First-principles data

We ran DFT (r2SCAN) on AlCu2Ti [#139] and found that its formation energy is -0.26 eV/atom.
When orthorhombic AlFeO3 is calculated with r2SCAN+U, the net magnetic moment μ is 0.00 μB per atom. In experiments on it, the saturation moment per atom is 0.08 μB (orthorhombic, powder, approximate, spontaneous magnetization per Fe).